Formula & Space group & Case & measured & Theory & Remark & Result \\
\hline
NiCo$_{3}$Mn$_{4}$ & P4/mmm, tetragonal & (110) facet, slab thickness = 4.0 Å & - & HSE06 & - & WF 3.7 eV \\
magnesium tetraboride & Pnma, orthorhombic & - & - & optB86b-vdW & - & calculated largest E$_{g}$ near the Fermi energy 0.354 eV; calculated HOMO-LUMO energy gap ΔE$_{HL}$ 0.354 eV \\
Co$_{6}$MoNb & Pmm2, orthorhombic & molybdenum-site tungsten, sublattice concentration 1/4 & - & r2SCAN & - & density of states N(E) averaged over approximately E$_{F}$ ± 0.4 eV 0.849 states/eV per atom; spin polarization near the Fermi level -41.14 %; cell spin magnetic moment 24.72 μB; maximum site-projected spin moment 1.385 μB \\
TeSe$_{2}$ & - & two-dimensional (2D) nanosheet & - & PBEsol & - & lattice parameter a 3.894 Å; cell length b 5.140 Å; thickness between the outermost atoms 1.803 Å \\
CuSrSeF & P4/nmm, tetragonal & (100) facet, slab thickness = 8.0 Å & - & LDA & - & EA 3.0 eV \\
AgMg$_{3}$Ba$_{4}$ & P4/mmm, tetragonal & magnesium-site lead (14-fold site), sublattice concentration 1/12 & - & HSE06 & doubtful & energy of substitution -1.4 eV \\
Zr2TiVS8 & P-3m1 & As substituting for S (site 1 of 4), 1 in 24 & - & r²SCAN+D3(BJ) & doubtful: the moment doesn't fit the electron count, so bands are partly filled on this k-mesh & cell spin magnetic moment 3.225 μB; maximum site-projected spin moment 1.313 μB \\
NbTa$_{2}$TiC$_{4}$ & P4mm, tetragonal & (110) facet, slab thickness = 11.0 Å & - & HSEsol & - & calculated electronic band gap 0.0 eV \\
cesium selenide & Fdd2, orthorhombic & (010) facet, slab thickness = 9.6 Å & - & HSE06 & - & ionisation energy 3.0 eV \\
HfGe2SiO8 & Pm & neutral Si vacancy, 48-atom cell & - & r2SCAN & - & cell spin magnetic moment 4 μB; maximum site-projected spin moment 0.670 μB \\
InCuCl$_{4}$ & I-4, tetragonal & neutral vacant copper site, supercell size: 30 atoms, reference: pure elements & - & PET-OMat-S (machine-learned potential) & doubtful: it relaxed to a cell whose proportions differ from the given one's by over 8% & energy of formation 0.4 eV \\
VZr$_{2}$Te$_{6}$ & - & neutral vacant tellurium site (next to 3 Zr) in a sheet, supercell size: 27 atoms & - & TM & doubtful & cell spin magnetic moment 6.018 μB \\
Re$_{2}$Mo$_{3}$S$_{7}$Te$_{3}$ & Cm, monoclinic & two-dimensional (2D) nanosheet, 2L & - & SOGGA & doubtful & WF 5.0 eV \\
Pd$_{2}$Co & Immm, orthorhombic & (110) facet, slab thickness = 10.9 Å & - & r2SCAN & - & WF 4.9 eV \\
α-tin monosulfide & - & tin-site niobium, sublattice concentration 1/16 & undoped SnS (Pnma): band gap 1.07 eV & PBE0 & doubtful & calculated largest E$_{g}$ near the Fermi energy 1.175 eV; calculated HOMO-LUMO energy gap ΔE$_{HL}$ 1.175 eV \\
BiSbSeTe2 & - & Br substituting for Te (next to 3 Bi) in a sheet, 12.5% Br & - & r2SCAN & doubtful: the moment doesn't fit the electron count, so bands are partly filled on this k-mesh & cell spin magnetic moment 0.556 μB; maximum site-projected spin moment 0.041 μB \\